Calculated properties

## Na$_{14}$Cu$_{7}$Ti$_{5}$Sn$_{2}$O$_{28}$ (P2/m)
HSE06, on the structure from r2SCAN+U results
electronic part of the relative permittivity (ε$_{el}$): 3.85

## TaAlSi (Cmcm)
DFT (r2SCAN) results
average volume per atom: 15 Å³/atom

## CuGaTeSe (Cc), temperature: 300
Boltzmann equation in PET-MAD, on a structure that the potential relaxed and DFT didn't results
wave-like tunneling fraction of κ$_{L}$ at 300 K from the Boltzmann transport equation with a machine learning potential: 1.25 %
relative contribution of four-phonon processes to the scattering of heat-carrying modes at 300 K, from the Boltzmann transport equation with a machine-learned potential: 13.3 %
phonon mean free path at 50% cumulative lattice thermal conductivity at 300 K (BTE, machine-learning potential): 126.9 nm
lattice thermal conductivity along the a axis at 300 K from the Boltzmann transport equation with a machine learning interatomic potential: 7.22 W/mK
MLIP-BTE κ$_{l}$ ∥ b at 300 K: 7.18 W/mK
lattice thermal conductivity κ$_{L}$ in the c direction at 300 K from the phonon BTE with a machine learning interatomic potential: 7.70 W/mK

## PdSi$_{3}$P$_{4}$ (P$\bar{4}$3m)
DFT (r2SCAN) results
average volume per atom: 18 Å³/atom

## In$_{2}$SnTe$_{2}$Se$_{2}$(0001) (P$\bar{3}$m1)
r2SCAN+rVV10 results
E$_{surf}$: 0.1 J m-2

## PbAl$_{9}$P$_{9}$Te$_{2}$S$_{36}$ (P1)
r2SCAN+rVV10 results
formation enthalpy: -0.6 eV atom⁻¹

## SmInS$_{3}$ (P2$_{1}$/m)
HSE06+D3 results
formation enthalpy: -1.6 eV atom⁻¹

## GaAl$_{3}$As$_{4}$ (Pmn2$_{1}$)
hybrid DFT (HSE06) results
formation enthalpy: -0.6 eV atom⁻¹

## ScCoH6 (R-3m)
DFT (r2SCAN) results
formation enthalpy: -0.2 eV atom⁻¹

## CaCo$_{2}$O$_{4}$ (P2/m)
DFT (r2SCAN) results
ε$_{elec}$ from r2SCAN: 6.01

## anatase-type zirconium oxide
DFT (r2SCAN) results
shear elastic modulus: 40 GPa
E: 111 GPa
lab value: ZrO2 (monoclinic, P21/c): shear modulus = 96.5 GPa; ZrO2 (phase not stated): Young's modulus = 190 GPa (298 K)

## chalcopyrite MgSnAs$_{2}$ (I$\bar{4}$2d), temperature: 600, bands: hse06, carriers: electrons, doping: 19
perturbation theory (r2SCAN) results
ion-clamped dielectric constant passed to AMSET: 9.6

## TlBiTiSnO6 (R3m)
r2SCAN with the gap of HSE06, with independent particles results
film extinction coefficient at 633 nm: 0.00
optical constant n of the film at a wavelength of 633 nm: 2.41

## Y$_{4}$As$_{3}$Se(100) (I4/mmm)
DFT (r2SCAN) results
E$_{surf}$: 0.7 J m-2

## beta′-molybdic oxide
r2SCAN+U, of the electrons alone, at long wavelengths results
birefringence Δn: 0.468
real part of the refractive index: 2.330
lab value: MoO3 (Pnma): refractive index = 2.3

## BeB$_{2}$O$_{4}$ (I$\bar{4}$)
hybrid DFT (HSE06) results
calculated E$_{g}$: 8.8 eV

## SrB2O4 (Pbcn)
DFT (r2SCAN) results
electronic part of the relative permittivity (ε$_{el}$): 2.64
frequency of the lowest Γ-point optical mode: 52 1/cm
highest Γ-point phonon frequency including LO–TO splitting: 1587 1/cm

## AgAuHg (P3m1)
r2SCAN+rVV10 results
formation enthalpy: 0.0 eV atom⁻¹

## CaPr$_{2}$YZn$_{2}$(210) (P2$_{1}$/m)
DFT (r2SCAN) results
work function: 3.2 eV

## thallium indium disulfide-II (R$\bar{3}$m)
r2SCAN+rVV10 results
density: 6.69 g cm⁻³
energy above the convex hull of competing phases: -27 meV/atom
E$_{coh}$: 3.50 eV atom⁻¹

## NdCuO$_{3}$ (R$\bar{3}$c)
r2SCAN+U results
remark: 4f moments left out
largest local moment: 0.81 μB
μ_0M_s: 0.00 T
energy change from FM to the most stable non-FM ordering: -202 meV per magnetic atom

## RaAs$_{2}$O$_{6}$ (C2)
r2SCAN+rVV10 results
shear elastic modulus: 30 GPa
E: 76 GPa

## silver tantalate (R$\bar{3}$c)
r2SCANh results
electronic part of the relative permittivity (ε$_{el}$): 5.46
frequency of the lowest Γ-point optical mode: 48 1/cm
highest Γ-point phonon frequency including LO–TO splitting: 945 1/cm

## BaRu$_{2}$Ge$_{2}$ (I4/mmm)
DFT (PBEsol) results
formation enthalpy: -0.4 eV atom⁻¹

## Bi3S4Cl (P21/m)
an optimally tuned hybrid (PBE-based, with a spin-orbit correction) results
min. direct gap minus E$_{g}$ (optimally tuned hybrid DFT): 0.03 eV

## beta-TeO2 (Pbca)
DFT (r2SCAN) results
m$_{e}$*: 0.52 m_e

## rutile stannic oxide
Slack's formula on r2SCAN's elastic constants results
κ$_{L}$ (Slack, 300 K): 18.2 W/mK
lab value: thermal conductivity = 30.3 W/(m K) (ceramic, 311 K, 98% SnO2, bulk density 6.62 g/cm3)

## YRh$_{2}$Si$_{2}$ (I4/mmm)
DFT (r2SCAN) results
r2SCAN square-wire resistivity ρ (w = 8 nm, T = 300 K): 22.8 μΩ-cm

## Al$_{2}$BiAs (I$\bar{4}$2d)
AMSET without the carriers' screening of phonons (r2SCAN's bands fitted to HSE06's, with spin-orbit coupling) results
AMSET hole drift mobility at T = 600 K: 98 cm²/Vs
Seebeck coefficient calculated with AMSET at 600 K and a hole concentration of 10¹⁹ cm⁻³: 357 uV/K
second-best-axis μ$_{p}$ at 600 K computed with AMSET: 91 cm²/Vs
inverse hole lifetime due to polar phonons in the impurity-free crystal at 600 K: 30.4 per ps
relative contribution of polar optical phonons to hole scattering in the pure crystal at 600 K: 86 %
electrical conductivity σ computed with AMSET for 10¹⁹ cm⁻³ hole doping at 600 K: 101 S/cm

## ZnAlBS$_{4}$ (I$\bar{4}$)
DFT (r2SCAN) results
formation enthalpy: -0.9 eV atom⁻¹

## CuFeO2 (I-4m2)
r2SCAN+U results
shear elastic modulus: 16 GPa
E: 47 GPa

## Y-Pa-Rh compound Y2PaRh2 (C2/c)
DFT (PBEsol) results
bulk modulus B: 91 GPa